Computed values

Experiment gives TaN (phase not stated) a formation enthalpy of -58.2 kcal/mol (298 K).
Task: estimate the TPSS result for TaN in P6$_{3}$mc.
Answer: ΔE$_{f}$ -0.72 eV atom⁻¹

Task: estimate the r2SCAN+rVV10+SOC result for Cd$_{3}$HfRh$_{8}$ in P3m1.
Answer: ΔE$_{f}$ -0.23 eV atom⁻¹

Q: What does DFT-r2SCAN give for ordered Hg$_{0.5}$Cd$_{0.5}$Te in R3m?
A: The ΔE$_{f}$ is -0.38 eV atom⁻¹.

Q: What does DFT-r2SCAN give for IrRhPt$_{4}$Al$_{8}$ in P2/m?
A: The ΔE$_{f}$ is -1.10 eV atom⁻¹.

Task: estimate the r2SCAN+rVV10 result for CaPbTl$_{2}$Se$_{2}$Cl$_{2}$ in R3m.
Answer: ΔE$_{f}$ -1.32 eV atom⁻¹

Q: What does SCAN give for MnFe2Ni5 in Cmmm (remark: doubtful: it includes the strain energy of another functional's geometry)?
A: The ΔE$_{f}$ is -0.12 eV atom⁻¹.

Q: What does rSCAN give for Al$_{2}$SbBi in P$\bar{4}$m2 (remark: doubtful: it includes the strain energy of another functional's geometry)?
A: The ΔE$_{f}$ is -0.16 eV atom⁻¹.

Q: What does PET-OMat-S (machine-learned potential) give for delta-Pd2Al3 in P-3m1?
A: The ΔE$_{f}$ is -0.78 eV atom⁻¹.